compound  symmetry  case  method  remark  result
intermetallic ScAg$_2$  -  (001)-oriented slab, about 14 Å thick  PW91  -  density of states within about 0.2 eV of the Fermi energy 0.731 states/eV per atom
In$_2$Ga$_2$P$_3$Bi  Cm, #8  -  DFT-PBEsol  doubtful  density of states within about 0.2 eV of the Fermi energy 0.080 states/eV per atom
Rh (elemental rhodium)  -  -  BLYP  -  density of states within about 0.2 eV of the Fermi energy 1.524 states/eV per atom; average v$_F$ 5.406 10⁵ m/s
TaWSi4  Cmmm  -  PW91  -  density of states within about 0.2 eV of the Fermi energy 0.234 states/eV per atom
hexagonal vanadium disilicide(0001) surface  -  4.2 Å film  PW91  -  density of states within about 0.2 eV of the Fermi energy 0.820 states/eV per atom
CoPd  R-3m  (11-20) surface, 8.0 Å film  DFT-PBE  -  density of states within about 0.2 eV of the Fermi energy 1.267 states/eV per atom; spin polarization P close to the Fermi level -75.09 %; maximum site-projected spin moment 2.046 μB
GeIn$_2$Te$_4$  R-3m, #166  -  rev-vdW-DF2  -  density of states within about 0.2 eV of the Fermi energy 0.298 states/eV per atom
AuCu3-type LuPd$_3$(111) surface  -  4.6 Å film  rev-vdW-DF2  -  density of states within about 0.2 eV of the Fermi energy 0.605 states/eV per atom
TiSi (titanium monosilicide)  -  (100)-oriented slab, about 10 Å thick, with V for the outermost Si  DFT-PBEsol  -  density of states within about 0.2 eV of the Fermi energy 1.013 states/eV per atom
WSiGe(010) surface  Pmmn, #59  16.1 Å film  DFT-r2SCAN  -  density of states within about 0.2 eV of the Fermi energy 0.442 states/eV per atom
intermetallic FeCoNi  I4mm, #107  -  DFT (LDA)  -  density of states within about 0.2 eV of the Fermi energy 1.192 states/eV per atom; average v$_F$ 2.500 10⁵ m/s; spin polarization P close to the Fermi level -67.93 %; maximum site-projected spin moment 2.530 μB
intermetallic TaNi$_3$  Pmmn, #59  -  DFT-PBEsol  -  density of states within about 0.2 eV of the Fermi energy 0.640 states/eV per atom
LaIrP (lanthanum iridium phosphide)  I4$_1$md, #109  -  DFT-PBEsol  -  density of states within about 0.2 eV of the Fermi energy 0.595 states/eV per atom
Ni2GeSi  P21/m  (010) surface, 6.8 Å film  DFT-PBEsol  -  density of states within about 0.2 eV of the Fermi energy 0.449 states/eV per atom
intermetallic ThTl$_3$(111) surface  Pm-3m, #221  11.0 Å film  r²SCAN+SOC  doubtful  density of states within about 0.2 eV of the Fermi energy 0.406 states/eV per atom
CoNi$_3$B$_2$ (cobalt nickel boride)  Fmm2, #42  (110) face, 5.4 Å film  DFT-PBE  -  density of states within about 0.2 eV of the Fermi energy 0.950 states/eV per atom; spin polarization P close to the Fermi level -26.24 %; maximum site-projected spin moment 1.003 μB
CaCo2As2  I4/mmm  (101) surface, 11.0 Å film  DFT (LDA)  -  density of states within about 0.2 eV of the Fermi energy 0.758 states/eV per atom; maximum site-projected spin moment 0.001 μB; spin polarization P close to the Fermi level 8.76 %
CdCuSe$_2$ (cadmium copper selenide)  R3m, #160  (11-20) face, 8.0 Å film  DFT-PBE  -  density of states within about 0.2 eV of the Fermi energy 0.588 states/eV per atom
intermetallic TaW$_5$(100) surface  P2/m, #10  5.5 Å film  optB88-vdW  -  density of states within about 0.2 eV of the Fermi energy 0.954 states/eV per atom
anti-CdI2-type disilver monofluoride  -  -  DFT-PBE  -  density of states within about 0.2 eV of the Fermi energy 0.127 states/eV per atom
Ta$_3$Ge$_5$Si(001) surface  C2, #5  6.8 Å film  DFT-r2SCAN  -  density of states within about 0.2 eV of the Fermi energy 0.585 states/eV per atom
Fe2CoNi2  I4/mmm  (110) surface, 7.0 Å film  DFT-PBE  -  density of states within about 0.2 eV of the Fermi energy 1.130 states/eV per atom; spin polarization P close to the Fermi level -69.71 %; maximum site-projected spin moment 2.988 μB
FeB-type HfSi  Pnma  -  DFT (LDA)  -  density of states within about 0.2 eV of the Fermi energy 0.221 states/eV per atom
intermetallic Ru$_2$Cu$_3$Al$_5$(110) surface  C2/m, #12  4.0 Å film  DFT-PBEsol  -  density of states within about 0.2 eV of the Fermi energy 0.567 states/eV per atom